Computed values

CaSc2Ni (P4/nmm)
functional: r2SCAN meta-GGA
volumetric mass density: 3.36 g/cm^3
E_compound − E_competing phases: 160 meV atom⁻¹
cohesive energy per atom: 3.79 eV atom⁻¹
N(E_F): 0.76 per eV per atom

CoNi2Ge2 (Pmma)
functional: r2SCAN meta-GGA
volumetric mass density: 8.66 g/cm^3
E_compound − E_competing phases: 16 meV atom⁻¹
cohesive energy per atom: 4.55 eV atom⁻¹
N(E_F): 0.51 per eV per atom

Mn3Zn (Cmcm)
functional: r2SCAN meta-GGA
volumetric mass density: 6.60 g/cm^3
cohesive energy per atom: 2.85 eV atom⁻¹
N(E_F): 0.492 per eV per atom

Li2MoTe3 (P-1)
functional: r2SCAN meta-GGA
volumetric mass density: 5.25 g/cm^3
E_compound − E_competing phases: 41 meV atom⁻¹
cohesive energy per atom: 3.31 eV atom⁻¹
N(E_F): 0.18 per eV per atom

Ba4ZnScRuMoO12 (Pmmn)
functional: r2SCAN+U+rVV10
volumetric mass density: 6.55 g/cm^3
E_compound − E_competing phases: 3 meV atom⁻¹

GaSi5 (P-3m1)
functional: r2SCAN meta-GGA
volumetric mass density: 2.89 g/cm^3
E_compound − E_competing phases: 23 meV atom⁻¹
cohesive energy per atom: 4.34 eV atom⁻¹
N(E_F): 0.06 per eV per atom

Mn2Ga3Si2 (I4/mmm)
functional: r2SCAN meta-GGA
volumetric mass density: 6.48 g/cm^3
cohesive energy per atom: 3.47 eV atom⁻¹
N(E_F): 0.429 per eV per atom

B3O3N (Pmc2_1)
functional: r2SCAN meta-GGA
volumetric mass density: 3.36 g/cm^3
E_compound − E_competing phases: 124 meV atom⁻¹
cohesive energy per atom: 6.64 eV atom⁻¹

CrTiO4 (I4_1md)
functional: r2SCAN meta-GGA
volumetric mass density: 4.58 g/cm^3
cohesive energy per atom: 5.96 eV atom⁻¹
N(E_F): 0.121 per eV per atom

CuHfO3 (P-1)
functional: r2SCAN meta-GGA
volumetric mass density: 8.63 g/cm^3
cohesive energy per atom: 6.24 eV atom⁻¹

LaGa2P3 (Pmc2_1)
functional: r2SCAN+rVV10
volumetric mass density: 4.60 g/cm^3
E_compound − E_competing phases: 99 meV atom⁻¹
cohesive energy per atom: 4.34 eV atom⁻¹

Ti6Ge (C2/m), no spin
functional: r2SCAN meta-GGA
volumetric mass density: 5.14 g/cm^3
cohesive energy per atom: 4.77 eV atom⁻¹
N(E_F): 1.181 per eV per atom

Nb5Si2 (Cmmm)
functional: r2SCAN meta-GGA
volumetric mass density: 7.33 g/cm^3
E_compound − E_competing phases: 92 meV atom⁻¹
cohesive energy per atom: 6.40 eV atom⁻¹
N(E_F): 0.63 per eV per atom

Cu2AsF (Cmcm)
functional: r2SCAN+rVV10
volumetric mass density: 6.81 g/cm^3
E_compound − E_competing phases: 283 meV atom⁻¹
cohesive energy per atom: 3.54 eV atom⁻¹
N(E_F): 0.37 per eV per atom

ScRu3Ge (P2/m)
functional: r2SCAN meta-GGA
volumetric mass density: 9.20 g/cm^3
E_compound − E_competing phases: 76 meV atom⁻¹
cohesive energy per atom: 5.79 eV atom⁻¹
N(E_F): 0.69 per eV per atom

ordered Hg0.5Zn0.5Se (Ibam)
functional: r2SCAN meta-GGA
volumetric mass density: 6.87 g/cm^3
cohesive energy per atom: 2.24 eV atom⁻¹

Hf2V (I4/mcm)
functional: r2SCAN meta-GGA
volumetric mass density: 11.10 g/cm^3
cohesive energy per atom: 5.60 eV atom⁻¹
N(E_F): 1.243 per eV per atom

HoGaAl (C2/m), no spin
functional: r2SCAN meta-GGA
volumetric mass density: 7.21 g/cm^3
N(E_F): 0.478 per eV per atom

HfZr3Os3Si2 (P-62m)
functional: r2SCAN meta-GGA
volumetric mass density: 11.50 g/cm^3
cohesive energy per atom: 7.06 eV atom⁻¹
N(E_F): 0.624 per eV per atom

HfZr2C (R3m)
functional: r2SCAN meta-GGA
volumetric mass density: 8.34 g/cm^3
E_compound − E_competing phases: 39 meV atom⁻¹
cohesive energy per atom: 6.87 eV atom⁻¹
N(E_F): 0.53 per eV per atom

Ag3PdGaO4 (P4/nmm)
functional: r2SCAN meta-GGA
volumetric mass density: 7.19 g/cm^3
E_compound − E_competing phases: 225 meV atom⁻¹
cohesive energy per atom: 3.59 eV atom⁻¹
N(E_F): 0.22 per eV per atom

Ca3TiO5 (P6_3/mmc)
functional: r2SCAN meta-GGA
volumetric mass density: 3.48 g/cm^3
E_compound − E_competing phases: 146 meV atom⁻¹
cohesive energy per atom: 6.00 eV atom⁻¹

NaMoO2 (R-3m)
functional: r2SCAN+U
volumetric mass density: 5.35 g/cm^3

ScMn2Si2 (I4/mmm)
functional: r2SCAN+rVV10
volumetric mass density: 4.80 g/cm^3
E_compound − E_competing phases: -11 meV atom⁻¹
cohesive energy per atom: 4.75 eV atom⁻¹
N(E_F): 0.39 per eV per atom

Hf2SiN4 (C2/m)
functional: r2SCAN meta-GGA
volumetric mass density: 9.01 g/cm^3
E_compound − E_competing phases: 136 meV atom⁻¹
cohesive energy per atom: 6.76 eV atom⁻¹

BaMg2Sn (Cmcm)
functional: r2SCAN meta-GGA
volumetric mass density: 4.09 g/cm^3
E_compound − E_competing phases: 80 meV atom⁻¹
cohesive energy per atom: 2.62 eV atom⁻¹
N(E_F): 0.54 per eV per atom

BaInAlSi (Cmcm)
functional: r2SCAN meta-GGA
volumetric mass density: 4.84 g/cm^3
E_compound − E_competing phases: 117 meV atom⁻¹
cohesive energy per atom: 3.53 eV atom⁻¹
N(E_F): 0.27 per eV per atom

SrY3Pd4Bi5 (P-4m2), NSP calculation
functional: r2SCAN meta-GGA
volumetric mass density: 8.60 g/cm^3
cohesive energy per atom: 4.08 eV atom⁻¹
N(E_F): 0.279 per eV per atom

Au5VO4 (P2/c), NSP calculation
functional: r2SCAN+U
volumetric mass density: 11.36 g/cm^3
N(E_F): 0.208 per eV per atom

MnAuNbS4 (P-3m1)
functional: r2SCAN+rVV10
volumetric mass density: 6.03 g/cm^3
E_compound − E_competing phases: 22 meV atom⁻¹
cohesive energy per atom: 4.63 eV atom⁻¹
N(E_F): 0.34 per eV per atom

GeTa2Te6 (C2/m)
functional: r2SCAN+rVV10
volumetric mass density: 8.19 g/cm^3
E_compound − E_competing phases: 28 meV atom⁻¹
cohesive energy per atom: 4.28 eV atom⁻¹
N(E_F): 0.36 per eV per atom

CaMgGe2 (Pnma)
functional: r2SCAN meta-GGA
volumetric mass density: 3.90 g/cm^3
E_compound − E_competing phases: 43 meV atom⁻¹
cohesive energy per atom: 3.38 eV atom⁻¹
N(E_F): 0.15 per eV per atom